Computed values

Formula; Space group; Theory; Result; measured
Ba2Pt2Al; #43; r2SCAN meta-GGA; "density 8.64 g/cm³; energy above competing phases 57 meV/atom; cohesive energy 4.66 eV/atom; states at Fermi level 0.50 per eV per atom"; -
Ba2LaReO6; P-1; r2SCAN meta-GGA; "density 7.29 g/cm³; energy above competing phases 31 meV/atom; cohesive energy 6.08 eV/atom; states at Fermi level 0.21 per eV per atom"; -
Lu2YC; #186; r2SCAN+D4; "density 7.97 g/cm³; energy above competing phases 17 meV/atom; states at Fermi level 0.71 per eV per atom"; -
Bi2Po3; #12; r2SCAN+D4; "density 9.23 g/cm³; energy above competing phases 22 meV/atom"; -
Ni2HfGa; Fm-3m; revTPSS; "density 11.28 g/cm³; states at Fermi level 0.72 per eV per atom"; -
Re5RuN2; #10; r2SCAN meta-GGA; "density 18.18 g/cm³; energy above competing phases 18 meV/atom; cohesive energy 6.78 eV/atom; states at Fermi level 0.34 per eV per atom"; -
Ba2ZnNiO5; #74; r2SCAN+U; density 6.16 g/cm³; -
Nb2S3; #187; r2SCAN meta-GGA; "density 5.07 g/cm³; energy above competing phases 120 meV/atom; cohesive energy 5.57 eV/atom; states at Fermi level 0.41 per eV per atom"; Nb2S3 (phase not stated): density = 6 g/cm³ (x-ray)